Simulation summary

formula  symmetry  functional  magnon bandwidth from linear-response theory [meV]  Weiss constant θ from linear-response J_ij [K]  linear-response magnon speed [km s⁻¹]
BaMnZnP2  P42/mmc  r2SCAN linear response  105  -813  38.7